Simulation summary

crystal & space group & system & method & remark & result & experiment \\
\hline
Ge1 Hf2 O8 Ti1 & Pmmm, No. 47 & - & GGA-PBE & - & energy of formation -2.89 eV per atom & - \\
ordered GaSe$_{0.75}$S$_{0.25}$ & P3m1, No. 156 & neutral vacant gallium site (site 1 of 4), 32-atom cell & PBE+D3(BJ) & - & computed widest gap near the Fermi level 0.833 eV; computed gap between filled and empty levels 0.000 eV & - \\
ilmenite TiFeO$_{3}$ & - & (0001)-oriented surface, 9.2 Å film & GGA-PBEsol & - & work function 4.32 eV & - \\
La3ScGe3 & P-6m2 & - & GGA-PBE & without LO-TO splitting & top optical phonon 242 cm⁻¹ & - \\
Al1 Ga1 S3 & C2/m, No. 12 & (100)-oriented surface, 7.6 Å film & PBEsol+D3 & doubtful: it includes the strain energy of another functional's geometry & surface energy 0.40 J/m² & - \\
ordered W$_{0.5}$Mo$_{0.5}$SeTe & P3m1, No. 156 & neutral tungsten-on-tellurium antisite (next to 3 Mo), 24-atom cell, from the pure elements & rev-vdW-DF2 & - & defect formation energy 4.81 eV & - \\
Mg3P2 & Ia-3 & Ge substituting for P (site 1 of 2), 1 in 16 & revTPSS & doubtful: it includes the strain energy of another functional's geometry & substitution energy 2.48 eV & - \\
cassiterite (stannic oxide) & - & (100)-oriented surface, 4.8 Å film & HSE06@PBE & - & ionization potential 9.38 eV & SnO2 (P42/mnm): ionisation energy 8.6 eV \\
ordered Zr$_{0.5}$Ti$_{0.5}$Si & P2$_{1}$/m, No. 11 & - & GGA-PBE & - & energy of formation -0.83 eV per atom & - \\
γ-TiCu & P4/nmm & (100) surface, 6.3 Å film & GGA-PBEsol & - & density of states within about 0.2 eV of the Fermi level 1.097 states/eV per atom & - \\
C1 Mo1 W1 & I$\bar{4}$m2, No. 119 & neutral interstitial hydrogen, 30-atom cell & r2SCAN meta-GGA & - & density of states within about 0.4 eV of the Fermi level 0.378 states/eV per atom & - \\
ordered Sc$_{0.8}$In$_{0.2}$N & R$\bar{3}$m, No. 166 & - & GGA-PBEsol & - & mean electronic relative permittivity 10.79; long-wavelength refractive index (mean over directions) 3.285 & - \\
ordered Hf$_{0.5}$Zr$_{0.5}$Mo$_{2}$ & F$\bar{4}$3m, No. 216 & - & r2SCAN meta-GGA & doubtful: it includes the strain energy of another functional's geometry & energy of formation -0.16 eV per atom & - \\
ordered Mg$_{0.25}$Zn$_{0.75}$O & Amm2, No. 38 & neutral zinc-on-magnesium antisite, 32-atom cell, from the pure elements & GGA-PBEsol & - & defect formation energy 2.44 eV & - \\
Hf3 S1 Se5 & P3m1, No. 156 & neutral vacant hafnium site (site 3 of 3), 63-atom cell, from the pure elements & PET-OMat-S+D3(BJ) (machine-learned potential) & - & defect formation energy 6.97 eV & - \\
LiSr4Mg & I422 & neutral Sr-on-Mg antisite, 24-atom cell & GGA-PBEsol & - & density of states within about 0.4 eV of the Fermi level 1.189 states/eV per atom & - \\
GaSb & - & (110) film, about 13 Å thick, with As for the outermost Sb & GGA-PBEsol & - & electron affinity 4.26 eV & - \\
beta-Si3N4 & P63/m & C substituting for N (site 1 of 2), 1 in 24 & GGA-PBE & - & net spin moment of the cell 1 μB; largest spin moment on one atom 0.672 μB & - \\
zincblende cadmium telluride & - & (110)-oriented surface, 4.7 Å film & PBE0@PBE & - & computed band gap 3.36 eV & bulk CdTe (F-43m): band gap 1.45 eV (298 K) \\
orthorhombic tridymite (SiO2) & C2221 & neutral Si vacancy, 36-atom cell & GGA-PBEsol & - & net spin moment of the cell 1.999 μB; largest spin moment on one atom 0.704 μB & - \\
fcc gold & - & neutral single vacancy, 27-atom cell, from the pure elements & PET-OMat-S (machine-learned potential) & - & defect formation energy 0.24 eV & Au (Fm-3m): vacancy formation energy 0.98 eV (extrapolated to zero specimen radius, quenching) \\
ordered CoGe$_{0.5}$Si$_{0.5}$ & P2$_{1}$, No. 4 & (001)-oriented surface, 4.5 Å film & MACE-MPA-0 (machine-learned potential) & - & surface energy 1.66 J/m² & - \\
SnSi4C5 & I-4m2 & In substituting for Sn, 1 in 5 & GGA-PBE & - & computed widest gap near the Fermi level 1.035 eV; computed gap between filled and empty levels 0.000 eV & - \\
GaNbO4 & Cmmm & (010) surface, 10.0 Å film & HSE06@PBE & - & computed smallest direct gap 3.651 eV & - \\